First-principles data

## aqueous Sn–O cleavage intermediate of Sn(OH)-OSnOH (cluster model for SnO) with F⁻ as the attacking species, 3 further explicit waters, etchant at 1 mol/L, a path on which the metal first binds the new group; at this point: with the bond whole and a new group other than water on the metal
B3LYP-D4/C-PCM results
Sn–O(leaving group) distance: 2.199 Å
interatomic distance between Sn and F in the new bond: 2.118 Å
angle subtended at the central atom by the added group and the leaving group: 88 deg